Computed values

Formula	Space group	System	Theory	Remark	Result
Pt$_{3}$Pd$_{2}$Ga	#12	(010) surface, slab thickness = 4.2 Å	DFT-PBEsol	-	specific surface energy 1.99 J/m2
ordered Mg$_{4}$SnSe$_{2.5}$S$_{0.5}$Te$_{2}$	#6	-	DFT-r2SCAN	-	average volume per atom 23.8 A^3/atom
ScBiS$_{2}$	#15	-	DFT-r2SCAN	-	incompressibility 66 GPa
corundum-type V2O3	R-3c	(10-11) surface, 4.0 Å film	DFT-r2SCAN	-	specific surface energy 1.67 J/m2
Ni	Fm-3m	Be substituting for Ni, 1 in 27	DFT-r2SCAN	-	a-axis length 3.467 Å; mean distance between the dopant and its 12 nearest neighbours 2.423 Å; relative variation of the volume per atom -1.011 %
Hf$_{3}$Rh$_{2}$PdAl$_{3}$	#189	-	BEEF-vdW	-	electronic density of states near the Fermi level (within about 0.2 eV) 0.471 states/eV per atom
La$_{2}$ScIr$_{4}$Sb$_{3}$	#21	copper-for-iridium substitution (Cu$_{Ir}$) (site 1 of 3), substitution level 1/12	SevenNet-0 (machine-learned potential)	-	substitution energy 0.41 eV
Fr$_{2}$CoF$_{6}$	#225	-	DFT-PBEsol	doubtful	Voigt–Reuss–Hill shear modulus 6.62 GPa; VRH-averaged elastic modulus E 17.74 GPa; elastic stiffness constant C$_{11}$ 26.76 GPa; elastic stiffness constant C$_{12}$ 14.17 GPa; elastic stiffness constant C$_{44}$ 6.85 GPa; Poisson's ratio from the Hill-averaged bulk and shear moduli 0.339
Pd2Si	P4/nmm	(100) surface, 5.6 Å film	DFT-PBEsol	-	electronic density of states near the Fermi level (within about 0.2 eV) 0.442 states/eV per atom
TaNbW2	Fm-3m	(110) surface, 6.8 Å film	MS1	doubtful: it includes the strain energy of another functional's geometry	specific surface energy 3.12 J/m2
BaPt$_{2}$Ga$_{2}$	#129	neutral missing gallium atom (v$_{Ga}$) (5-fold site), 30-atom simulation cell	DFT-r2SCAN	-	average displacement of first-nearest-neighbor atoms away from the defect site -0.025 Å; maximum host-atom displacement Δr$_{max}$ 0.531 Å
CaMgZn$_{2}$Al	#119	(100) surface, slab thickness = 8.4 Å	DFT (LDA)	doubtful: it includes the strain energy of another functional's geometry	specific surface energy 1.01 J/m2
Cr3Si-type Mo$_{3}$Sn	-	lanthanum-for-molybdenum substitution (La$_{Mo}$), dopant: La, 16.7%	WC	-	electronic density of states near the Fermi level (within about 0.4 eV) 0.780 states/eV per atom
LuWN3	C2/c	-	DFT-PBEsol	doubtful	average electron effective mass 1.29 m0
Y$_{8}$Ir$_{6}$CuAu	#139	-	DFT (LDA)	-	electronic density of states near the Fermi level (within about 0.4 eV) 0.518 states/eV per atom
Bi2O2Te	I4/mmm	Sn substituting for Bi, 1 in 10	DFT (LDA)	doubtful: it includes the strain energy of another functional's geometry	substitution energy 0.13 eV